With GGA-PBEsol, we obtain for the YHf5N6(010) surface in C2/m (9.6 Å thick film) a computed band gap E_g of 0.0 eV.